Simulation summary

When the aqueous species La(HO₂)₂(H₂O)₅⁺ (distorted tricapped trigonal prismatic, singlet, ligand bound by 2 O and 2 OH, protonated at coordinated O ×2; ligand, in any protonation state: peroxide) is calculated with B3LYP-D4/C-PCM with no outer waters, the r(O–H) for the most positive H is 0.970 Å, the ZPE is 391.9 kJ/mol and the number of atoms coordinated to La is 9.
When HfCl₄ + SiH₂Cl₂ → Hf(SiHCl₂)Cl₃ + HCl (silylation, gas phase) is calculated with PBE0-D3(BJ)//ωB97X-D3(BJ) (remark: not checked against measurements; the saddle lies below the separated products), the 298 K activation enthalpy for the singlet channel measured from the separated-reactant asymptote is 174.5 kJ/mol.
We ran PBEsol ΔSCF on HSE06 geometries on a Si atom (bonded to 3 O at 1.61 to 1.62 Å and 1 Si at 2.40 Å; 0.1 Å into the Si from the interface) in a stack of SiO₂/Si(001) (remark: atoms' shifts narrowly missed their lab check; one small model of the interface; the frozen core made Si's shifts 12% too large in test molecules) and found that its Si 2p BE shift (reference: mean Si⁰ peak position inside the Si layer) is 2.08 eV, its Si 2p BE shift due to initial-state effects, relative to the average BE inside the Si is 0.91 eV and its final-state screening component of the Si 2p XPS shift from the mean line in the bulk-like region of the Si is 1.17 eV.
When an O atom (bonded to H and C) of gaseous pivalic acid (tBuCOOH) (molecule in isolation) is calculated with r²SCAN on r²SCAN+rVV10 geometries, the Bader charge on O in the ground state is -1.18 e and the q_Bader(O) with the core hole (hole charge included) is -0.68 e.